First-principles data

According to DFT-r2SCAN, IrBa3LiO6 (C2/c) has a ΔE to next VB (same spin) of 0.00 eV.

At the DFT-r2SCAN level, GaPt3Y4 (Pmm2) (remark: metallic, and in good metals electrons carry most of the heat) shows a K/G of 3.09, a longitudinal wave velocity of 3.90 km s⁻¹, a shear wave velocity of 1.85 km s⁻¹, a Debye-averaged speed of sound of 2.09 km s⁻¹, a ΘD of 220 K and a minimum lattice thermal conductivity of 0.53 W m-1 K-1.

At the DFT-HSE06 level, HfPm2Cs2Te6 (C2/m) (remark: 4f levels left out) shows a theoretical lowest direct bandgap of 2.14 eV, a bandgap calculated with spin–orbit coupling (SOC) of 1.21 eV and a theoretical min. direct gap (incl. SOC) of 1.79 eV.

At the DFT-r2SCAN level, CsIrTeO6 (Imma) shows a maximum spin moment within an atomic sphere of 0.67 Bohr magnetons and an energy of the most stable non-altermagnetic spin configuration with respect to the most stable altermagnetic one of -7.4 meV per magnetic atom.